First-principles data

Task: estimate the DD-PBE0 on HSE06 geometries result for the Te–Ga complex (Te_As–Ga_As) in GaAs (charge 0, spin 1/2, about Cs symmetry, nucleus: As with 4 Ga at 2.46 to 2.47 Å, 3.99 Å from the atom with the most spin) (remark: the isotropic part lacks core polarization).
Answer: isotropic hyperfine coupling to arsenic-75 45.9 MHz and ⁷⁵As anisotropic HFCC (A∥ − A_iso)/2 22.9 MHz